{"formula": "CuNi3Zr4", "sg": "Pmm2, no. 25", "xc": "r²SCAN", "avg. Bader charge (Zr) [e]": 1.43, "avg. Bader charge (Ni) [e]": -1.47, "avg. Bader charge (Cu) [e]": -1.33}